Task: estimate the r²SCAN result for monoclinic In3P2As (Cm).
Answer: cell length a 21.94 Å, b lattice parameter 4.225 Å, c 7.315 Å, calculated density 5.000 g/cm³, mean nearest-neighbour (NN) spacing 2.571 Å and angle between the a and c axes of the conventional cell 109.4 deg

Task: estimate the PBEsol result for rhombohedral ZnO (R3m).
Answer: calculated energy band gap 0.6 eV
In experiments on ZnO (adamantine, P63mc), the band gap is 3.3 eV (300 K).

Task: estimate the MS0 result for Sb2PS2 (C2/m).
Answer: average electron effective mass 0.20 m₀

Q: What does r²SCAN give for C40 VSi2 (P6222)?
A: The DOS near E_F (about ±0.4 eV) is 0.442 states/eV per atom and the frequency of the highest optical mode at Γ in the computed cell is 428.4 cm^-1.